{"formula": "Y3Co7Pt2", "sg": "R-3m", "xc": "HSE06 hybrid DFT", "E_form [eV/atom]": -0.4}
{"formula": "rhombohedral Sc₆WO₁₂", "sg": "R3̄", "case": "at a pressure of 3 GPa", "xc": "DFT (PBEsol)", "calculated lowest direct bandgap [eV]": 3.312}
{"formula": "cubic Fe₁₂NiPd₃", "sg": "Pm3̄m", "xc": "r2SCAN meta-GGA", "average volume per atom [A^3/atom]": 13}
{"formula": "BaSrSc2F10", "sg": "C2", "xc": "PET-MAD-S 1.6 (machine-learned potential)", "lowest q = 0 optical phonon frequency ν_opt (minus sign if imaginary) [cm⁻¹]": 34.12}
{"formula": "hexagonal W₃GaC₂", "sg": "P6₃/mmc", "case": "-2.4% (0001) biaxial strain, out-of-plane dimension fixed", "xc": "r2SCAN meta-GGA", "DOS within ~0.4 eV of EF [states/eV per atom]": 0.587, "elastic strain energy [meV atom⁻¹]": 28.86, "mean in-plane normal stress in the tension-positive convention [GPa]": -16.16}
{"formula": "monoclinic Nb₂MoAl₇Co", "sg": "Cm", "xc": "r²SCAN+rVV10", "E_form [eV/atom]": -0.3}
{"formula": "Hf4TeSe3", "sg": "C2", "case": "+0.8% biaxial strain in the (010) plane", "xc": "r2SCAN meta-GGA", "average volume per atom [A^3/atom]": 21}
{"formula": "tetragonal MnPd₅As", "sg": "P4/mmm", "case": "(001) plane strained biaxially by -2%", "xc": "PET-OMat-S (machine-learned potential)", "remark": "not the ground state", "average volume per atom [A^3/atom]": 16}
{"formula": "trigonal RhCo₅Ni₄", "sg": "P3m1", "xc": "SevenNet-0 (machine-learned potential)", "average volume per atom [A^3/atom]": 11}
{"formula": "trigonal Ga₂Al₄N₅P", "sg": "P3m1", "xc": "PET-OMat-S (machine-learned potential)", "polycrystalline shear modulus in the Voigt-Reuss-Hill approximation [GPa]": 87.28, "E_VRH [GPa]": 219.5, "C11 [GPa]": 259.6, "C12 [GPa]": 87.24, "C13 [GPa]": 89.41, "C33 [GPa]": 311.3}
{"formula": "rhombohedral RbRhS₂", "sg": "R3m", "xc": "r²SCAN+rVV10", "remark": "doubtful: it includes the strain energy of another functional's geometry", "E_form [eV/atom]": -1.0}
{"formula": "tetragonal BaLuTe₂Cl", "sg": "P4/mmm", "xc": "DFT (PBEsol)", "remark": "without LO-TO splitting", "highest-frequency Γ mode without LO–TO splitting [cm⁻¹]": 314}
{"formula": "MgTiHgGa", "sg": "Pmmm", "xc": "DFT (PBEsol)", "ρ_calc [g/cm^3]": 8.166, "mean NN distance [Å]": 2.823, "unit-cell parameter a [Å]": 3.897, "lattice parameter b [Å]": 4.086, "c-axis length [Å]": 4.374, "avg. NN distance at the Hg site (12 neighbors) [Å]": 2.915}
{"formula": "tetragonal RhCo₆Pt", "sg": "P4/mmm", "case": "-4.5% (100) biaxial strain, out-of-plane dimension fixed", "xc": "DFT (PBEsol)", "remark": "doubtful", "elastic strain energy [meV atom⁻¹]": 84.80}
{"formula": "monoclinic CoAg", "sg": "P2₁/m", "xc": "HISS", "remark": "doubtful: it relaxed to a cell whose proportions differ from the given one's by over 8%", "average volume per atom [A^3/atom]": 16}
{"formula": "LaYCu2O4", "sg": "P-3m1", "xc": "GAM", "electron effective mass m* [m0]": 1.01}
{"formula": "trigonal Al₅InP₂As₄", "sg": "P3m1", "case": "uniaxially strained by +2% along [11̄00]", "xc": "r2SCAN meta-GGA", "average volume per atom [A^3/atom]": 23}
{"formula": "MnFe2PtNi2", "sg": "P4mm", "case": "+1% biaxial strain in the (001) plane", "xc": "DFT (PBEsol)", "remark": "doubtful", "unit-cell parameter a [Å]": 2.643, "c-axis length [Å]": 10.35, "ρ_calc [g/cm^3]": 11.01, "mean NN distance [Å]": 2.509, "min. Pt–1NN distance [Å]": 2.643, "first-shell Pt bond distance (max.) [Å]": 2.686}
{"formula": "rhombohedral NiAu", "sg": "R3̄m", "xc": "DFT-LDA", "DOS within ~0.2 eV of EF [states/eV per atom]": 1.304, "average Fermi velocity [10⁵ m/s]": 2.838, "spin polarization ratio near the Fermi energy [%]": -60.26, "largest local magnetic moment (spin contribution) [Bohr magnetons]": 0.356}
{"formula": "orthorhombic ordered NbPdGe₀.₅Si₀.₅", "sg": "Pmc2₁", "xc": "DFT (PBEsol)", "lowest q = 0 optical phonon frequency ν_opt (minus sign if imaginary) [cm⁻¹]": 98.36}
{"formula": "triclinic C₇H₃ClN₂O₂", "sg": "P1̄", "case": "+1.6% strain along [010], no Poisson relaxation", "xc": "HSE06+D3", "mean NN distance [Å]": 1.222, "min. O–1NN distance [Å]": 1.221, "first-shell O bond distance (max.) [Å]": 1.221}
{"formula": "orthorhombic Li₈ZrSnO₈", "sg": "Amm2", "xc": "HSE06 hybrid DFT", "calculated lowest direct bandgap [eV]": 5.083}
{"formula": "La2NiVO6", "sg": "R-3", "case": "at 4.5 GPa", "xc": "r²SCAN+rVV10", "remark": "doubtful: the run may have ended in a false, metastable or unconverged electronic or spin state", "DOS within ~0.2 eV of EF [states/eV per atom]": 0.464, "spin polarization ratio near the Fermi energy [%]": -100}
{"formula": "trigonal Co₂Al₂Sn", "sg": "P3̄m1", "xc": "r2SCAN meta-GGA", "average volume per atom [A^3/atom]": 15}